First-principles data

FHfRbSe2 (space group P2_1/m) | hybrid DFT (HSE06) | calculated direct band gap: 2.15 eV | calculated Eg (with SOC): 2.06 eV | calculated smallest same-k valence-to-conduction gap with SOC: 2.06 eV
Cu2GeSe2Te (space group Imm2) | hybrid DFT (HSE06) | calculated direct band gap: 0.58 eV | calculated Eg (with SOC): 0.40 eV | calculated smallest same-k valence-to-conduction gap with SOC: 0.50 eV
NaTlPo (space group P4/nmm) | r2SCAN+rVV10 | calculated direct band gap: 1.25 eV | calculated Eg (with SOC): 0.57 eV
AlBa2PuS5 (space group Cmc2_1) | hybrid DFT (HSE06) | calculated direct band gap: 1.93 eV
Bi2FeGaO6 (space group P2_1/c) | hybrid DFT (HSE06) | calculated direct band gap: 3.03 eV | calculated Eg (with SOC): 2.81 eV
BCsO8P2Zn (space group P-1) | hybrid DFT (HSE06) | calculated direct band gap: 7.08 eV | calculated Eg (with SOC): 7.02 eV
AtOY (space group P4/nmm) | hybrid DFT (HSE06) | calculated direct band gap: 3.96 eV | calculated Eg (with SOC): 2.86 eV | calculated smallest same-k valence-to-conduction gap with SOC: 3.01 eV
Cs2KAlCl6 (space group Fm-3m) | hybrid DFT (HSE06) | calculated direct band gap: 6.22 eV | calculated Eg (with SOC): 6.19 eV
Ag2Cl4Pd (space group Cmce) | GW (G₀W₀@r2SCAN) | calculated direct band gap: 2.83 eV | VBM quasiparticle weight Z: 0.75 | QP weight at the CBM: 0.72 | calculated Eg (with SOC): 2.68 eV | calculated smallest same-k valence-to-conduction gap with SOC: 2.81 eV
IK2O6Tb (space group Fm-3m) | hybrid DFT (HSE06) (remark: 4f levels left out) | calculated direct band gap: 4.27 eV | calculated Eg (with SOC): 4.23 eV | calculated smallest same-k valence-to-conduction gap with SOC: 4.27 eV
Cl3HgSc (space group R-3) | r2SCAN+rVV10 | calculated direct band gap: 1.40 eV | calculated Eg (with SOC): 1.02 eV
O3SrZr (space group Pnma) | hybrid DFT (HSE06) | calculated direct band gap: 5.35 eV | calculated Eg (with SOC): 5.31 eV
Cl6In3RbTl2 (space group C2/m) | hybrid DFT (HSE06) | calculated direct band gap: 2.93 eV | calculated Eg (with SOC): 2.82 eV | calculated smallest same-k valence-to-conduction gap with SOC: 2.82 eV
Li2NbO8P2 (space group Pnnm) | hybrid DFT (HSE06) | calculated direct band gap: 2.26 eV
FeC4PH12Br4 (space group F-43m) | hybrid DFT (HSE06) | calculated direct band gap: 3.30 eV
Mg5Ni3O8 (space group R-3m) | hybrid DFT (HSE06) | calculated direct band gap: 5.35 eV